Calculated properties

DFT (PBEsol) predicts that a Ni_{Pd} center in cubic PdSe2 (Pa-3) (sublattice concentration 1/8) has a substitutional energy of 0.03 eV.
r2SCAN meta-GGA gives Ag substituting for Ir in V6IrAl (Pm-3) (1 in 4) a substitutional energy of 3.51 eV.
r2SCAN meta-GGA predicts that a Fe_{Al} center (site 1 of 2) in tetragonal Al2NiRh (P4/mmm) (sublattice concentration 1/12) has a substitutional energy of 1.51 eV.
DFT (PBEsol) predicts that S substituting for N in B5N4P (I-4) (1 in 16) has a substitutional energy of 4.65 eV.
DFT (PBEsol) predicts that an Ag_{Y} center in beta-Y2Si2O7 (C2/m) (sublattice concentration 1/6) has a substitutional energy of 10.99 eV.
HSE06 hybrid DFT gives a Ga_{Al} center in tetragonal AlNaI4 (I-4) (sublattice concentration 1/8) a substitutional energy of 0.79 eV.
BEEF-vdW gives a Zn_{Bi} center in kusachiite (CuBi2O4) (sublattice concentration 1/8) (remark: not the ground state; doubtful: it includes the strain energy of another functional's geometry) a substitutional energy of 0.89 eV.
HSE06 hybrid DFT predicts that a Fe_{Ir} center in trigonal IrGe4 (P3_121) (sublattice concentration 1/6) has a substitutional energy of 2.66 eV.
rVV10 gives Ga substituting for Sn in CdSnS2 (P4/mmm) (1 in 8) a substitutional energy of 0.10 eV.
HSE06 hybrid DFT gives a Si_{Ga} center in tetragonal BiGaPt2Zr2 (I-42d) (sublattice concentration 1/4) a substitutional energy of 0.86 eV.
DFT (PBEsol) predicts that a Se_{P} center (next to 1 Al and 3 Ga) in monoclinic AlGa4P2Sb3 (Cm) (sublattice concentration 1/6) (remark: doubtful: it includes the strain energy of another functional's geometry) has a substitutional energy of -0.01 eV.
PET-OMat-S (machine-learned potential) predicts that a Cs_{Ba} center (12-fold site) in tetragonal InSrBa2 (P4mm) (sublattice concentration 1/16) has a substitutional energy of 0.38 eV.
r2SCAN meta-GGA gives a Sn_{Ga} center (site 3 of 4) in triclinic Ga2PAs (P1) (+2% biaxial strain in the (010) plane (cubic {110}), 1 in 16 substituted) (remark: doubtful) a substitutional energy of 1.77 eV.
HSE06 hybrid DFT gives a Co_{Cu} center in stannite-type SnCdCu2Se4 (sublattice concentration 1/8) (remark: doubtful: it includes the strain energy of another functional's geometry) a substitutional energy of 0.19 eV.
DFT-LDA predicts that Ni substituting for Fe in FePd7 (Fm-3m) (1 in 4) has a substitutional energy of 0.35 eV.
r2SCAN meta-GGA gives a Bi_{Sn} center (site 1 of 2) in a sheet of Sn3Se4 (sublattice concentration 1/12) (remark: doubtful: the cells may differ in a second way, such as a distortion that only some of them made, so their differences needn't come from the stated change) a substitutional energy of 0.01 eV.
vdW-DF-cx gives a Ca_{Pd} center (site 3 of 3) in tetragonal PdS (sublattice concentration 1/16) (remark: doubtful: it includes the strain energy of another functional's geometry) a substitutional energy of -2.60 eV.
r2SCAN meta-GGA predicts that a Pd_{Si} center (site 1 of 2) in alpha-Si3N4 (sublattice concentration 1/12) has a substitutional energy of 8.32 eV.
r2SCAN+D3(BJ)-ATM+SOC gives a B_{Te} center in rock salt GaTe (Fm-3m) (sublattice concentration 1/16) (remark: doubtful: it includes the strain energy of another functional's geometry) a substitutional energy of 2.68 eV.
r2SCAN meta-GGA gives Se substituting for S (next to 6 Hf) in HfZrCS (P-6m2) (1 in 8) a substitutional energy of 0.84 eV.
PET-OMat-S (machine-learned potential) predicts that an Al_{Cd} center (next to 2 Se and 2 Te) in orthorhombic Cd2MgSeTe2 (Imm2) (sublattice concentration 1/10) has a substitutional energy of 0.27 eV.
r2SCAN meta-GGA predicts that a Sc_{Zn} center (site 2 of 3) in 6H-ZnS (P6_3mc) (sublattice concentration 1/18) has a substitutional energy of -0.51 eV.
HSE06 hybrid DFT predicts that a H_{O} center in α-TeO2 (P4_12_12) (sublattice concentration 1/16) has a substitutional energy of 3.37 eV.
HSE06 hybrid DFT gives a Rh_{Pt} center in tetragonal PtFr2H2 (I4/mmm) (sublattice concentration 1/5) (remark: doubtful: it includes the strain energy of another functional's geometry) a substitutional energy of 1.65 eV.
r2SCAN+rVV10 gives a Cr_{Nb} center in cubic Al2Nb3C (P4_132) (sublattice concentration 1/24) (remark: doubtful: it includes the strain energy of another functional's geometry) a substitutional energy of 1.30 eV.
r2SCAN+D3(BJ) predicts that a Co_{Ni} center in CdI2-type NiO2 (sublattice concentration 1/18) has a substitutional energy of -0.41 eV.
PBEsol+D3(BJ) predicts that an As_{Te} center (site 4 of 4) in trigonal HgCd5S2Te4 (P3m1) (sublattice concentration 1/12) (remark: doubtful: it includes the strain energy of another functional's geometry) has a substitutional energy of 0.91 eV.
HSE06 hybrid DFT predicts that La substituting for Ba in BaGa4 (I4/mmm) (1 in 5) has a substitutional energy of -0.37 eV.
r2SCAN meta-GGA predicts that Ni substituting for Ru in MgRuFeP2 (I-4m2) (1 in 5) has a substitutional energy of 0.23 eV.
DFT (PBEsol) gives a Co_{Rh} center in rhombohedral PtRh3Ca2 (R-3m) (sublattice concentration 1/12) a substitutional energy of 0.62 eV.
HSE06 hybrid DFT predicts that Si-site vanadium in K2NiF4-type Ca2SiO4 (I4/mmm) (sublattice concentration 1/9) has a substitutional energy of 0.49 eV.
OFR2 gives a P_{O} center (5-fold site) in monoclinic TaLi3O4 (P2/c) (sublattice concentration 1/16) (remark: doubtful: it includes the strain energy of another functional's geometry) a substitutional energy of 7.27 eV.